{"compound": "Cr2SiB2", "space_group": "Cmmm", "method": "DFT-r2SCAN", "modulus of elasticity in shear [GPa]": 169, "Young's modulus [GPa]": 424, "negative ratio of transverse to axial strain": 0.26, "D_calc [g/cm3]": 5.84, "bulk modulus [GPa]": 290, "Ranganathan–Ostoja-Starzewski anisotropy index": 0.23}
{"compound": "AlCu2", "space_group": "I4/mmm, #139", "method": "DFT-r2SCAN", "modulus of elasticity in shear [GPa]": 48.4, "Young's modulus [GPa]": 131, "negative ratio of transverse to axial strain": 0.35, "D_calc [g/cm3]": 6.93, "bulk modulus [GPa]": 148, "Ranganathan–Ostoja-Starzewski anisotropy index": 18}
{"compound": "double perovskite CaFeO6Ti2", "method": "r2SCAN+U", "modulus of elasticity in shear [GPa]": 114, "Young's modulus [GPa]": 289, "negative ratio of transverse to axial strain": 0.27, "D_calc [g/cm3]": 4.49, "bulk modulus [GPa]": 208, "Ranganathan–Ostoja-Starzewski anisotropy index": 0.03}
{"compound": "O5Sc2Se2Ti2", "space_group": "I4/mmm, #139", "method": "DFT-r2SCAN", "modulus of elasticity in shear [GPa]": 38.9, "Young's modulus [GPa]": 91.1, "negative ratio of transverse to axial strain": 0.17, "D_calc [g/cm3]": 4.13, "bulk modulus [GPa]": 25.5, "Ranganathan–Ostoja-Starzewski anisotropy index": 6.0}
{"compound": "C2Ge2Sc3Zr", "space_group": "P3m1, #156", "method": "DFT-r2SCAN", "modulus of elasticity in shear [GPa]": 82.9, "Young's modulus [GPa]": 202, "negative ratio of transverse to axial strain": 0.22, "D_calc [g/cm3]": 4.94, "bulk modulus [GPa]": 120, "Ranganathan–Ostoja-Starzewski anisotropy index": 0.02}
{"compound": "Al4GaPt3Y2", "space_group": "P-4m2, #115", "method": "DFT-r2SCAN", "modulus of elasticity in shear [GPa]": 25.0, "Young's modulus [GPa]": 70.4, "negative ratio of transverse to axial strain": 0.41, "D_calc [g/cm3]": 8.48, "bulk modulus [GPa]": 124, "Ranganathan–Ostoja-Starzewski anisotropy index": 1.3}
{"compound": "K2Al2Sb2O7", "space_group": "P-3m1", "method": "DFT-r2SCAN", "modulus of elasticity in shear [GPa]": 26.8, "Young's modulus [GPa]": 68.5, "negative ratio of transverse to axial strain": 0.28, "D_calc [g/cm3]": 3.64, "bulk modulus [GPa]": 44.5, "Ranganathan–Ostoja-Starzewski anisotropy index": 2.9}
{"compound": "AlGa3La2Zn4", "space_group": "P-4m2, #115", "method": "DFT-r2SCAN", "modulus of elasticity in shear [GPa]": 51.0, "Young's modulus [GPa]": 126, "negative ratio of transverse to axial strain": 0.24, "D_calc [g/cm3]": 6.60, "bulk modulus [GPa]": 79.8, "Ranganathan–Ostoja-Starzewski anisotropy index": 0.51}